{"formula": "monoclinic (P21/c) ZrO2 with Si on 12.5% of the cation sites, with the dopants filling adjacent cation planes in turn, normal to the polar phase's a axis", "case": "stress-free, Zr28Si4O64 cell", "xc": "r²SCAN+rVV10", "remark": "the monoclinic phase is strongly distorted", "crystal density [g/cm^3]": 5.571, "effective polar phonon frequency [cm^-1]": 351}
{"formula": "baddeleyite-type hafnium oxide", "case": "F_O-H_i complex, 4-coordinate O site, mean O–Hf bond length 2.20 Å, spin-only moments 1 μB (charge -1) and 0 μB (charge -2), charge -1 in a higher-lying local minimum", "xc": "HSE06", "remark": "it has rearranged away from the named sites; one charge is never the lowest (negative U); such energies were too low in their lab check", "vertical defect-to-conduction-band transition energy, initial charge -2 [eV]": 1.44}
{"formula": "beta-silicon nitride", "sg": "P63/m, no. 176", "case": "Mn_Si, charge -1, spin 2, about Cs symmetry, nucleus: N with 2 Si at 1.67 Å and 1 Mn at 1.93 Å, 1.93 Å from the atom with the most spin, mean of 2 alike", "xc": "DD-PBE0 on HSE06 geometries", "isotropic ¹⁴N hfcc [MHz]": 2.26, "¹⁴N dipolar HFCC A_dip (A∥ = A_iso + 2A_dip) [MHz]": 0.78, "¹⁴N NQCC [MHz]": 1.08, "net unpaired spin inside the atomic Voronoi polyhedron [electrons]": 0.077}
{"formula": "bare Mo(110)", "case": "reaction GaMe3 → GaMe2* + Me* (GaMe3 = trimethylgallium) at a full inhibitor layer of butanethiol (bound by BuSH → C4H9S* + ½ H2; 5.9 per nm²), less one molecule per cell,, 1.54 nm² cell", "xc": "r²SCAN+rVV10", "reacting Ga-C distance at the transition state [angstrom]": 2.76, "reacting Ga-Mo distance at the transition state [angstrom]": 2.67, "reacting C-Mo distance at the transition state [angstrom]": 2.28}